DD-PBE0 on HSE06 geometries predicts that the F interstitial complexed with substitutional Sc on the Ga site in hexagonal gallium nitride (charge 0, spin 1/2, about Cs symmetry, nucleus: Ga with 4 N at 1.89 to 1.96 Å, 1.89 Å from the atom with the most spin) (remark: this charge is never the stable one; the isotropic part lacks core polarization) has an A_iso(⁶⁹Ga) of -98.3 MHz and a dipolar hyperfine coupling T(⁶⁹Ga) (A∥ = A_iso + 2T) of 2.91 MHz.

r2SCAN+rVV10 predicts that the band of the antisymmetric Hf-O stretch of O bonded to four Hf (one mode per cell) at the reacting site before the step (O)2HfCl2* + H2O → (O)2HfCl(OH)* + HCl (earlier: HfCl4 binds at O-H and loses Cl as HCl, then the grafted group loses Cl as HCl to another O-H) on hydroxylated monoclinic HfO2(-111) slab carrying 2.3 bridging and 2.3 terminal OH groups per square nanometer (lateral cell size 1.3 nm²) has a bond length averaged over the stretching bonds of 2.108 angstrom and a bond-parallel Cartesian force constant k_∥ between the two bonded atoms of 6.9 eV/Å².